| formula | space group | case | functional | remark | result |
|---|---|---|---|---|---|
| PdSr₂Se | R3̄m | - | DFT-PBEsol | without LO-TO splitting | highest-frequency Γ mode without LO–TO splitting 159 1/cm |
| AuCdAlTe3 | Cm | - | WC | - | formation energy from the elements -0.2 eV per atom |
| Ti₃GeO₈ | Pmmm | - | r2SCAN+D3(BJ) | - | lowest Γ-point phonon frequency excluding acoustic modes (imaginary reported as negative) -39.59 1/cm; average electronic part of the relative permittivity 6.192; mean long-wavelength refractive index 2.489 |
| GaAlTeSSe | P1 | - | DFT (LDA) | - | reciprocal of the direction-averaged inverse hole effective mass 0.769 m_0; maximum zone-centre phonon frequency ω_max of the modelled cell 474.5 1/cm |
| SnGdN | P4/nmm | under 0.5 GPa | HSEsol | without LO-TO splitting | highest-frequency Γ mode without LO–TO splitting 542 1/cm |
| HfMo2N | Cmmm | - | DFT (LDA) | - | cell volume per atom 14 Å³/atom |
| CrTa₂ | P4/nmm | - | PET-OMat-S (machine-learned potential) | - | cell volume per atom 16 Å³/atom |
| AlHfSr₂O₆ | Fm3̄m | - | DFT-PBEsol | - | formation energy from the elements -3.0 eV per atom |
| AlB2-type calcium disilicide | - | under 10 GPa | DFT (r2SCAN) | - | volumetric change -11.85 % |
| AuPt₂ | I4/mmm | - | HISS | - | computed electronic band gap 0.0 eV |
| PtPdTe3S | P3m1 | - | r2SCAN+D3(BJ) | - | B0 62 GPa |
| RbK3Na2As2 | P3m1 | - | vdW-DF-cx | - | computed direct band gap 0.294 eV |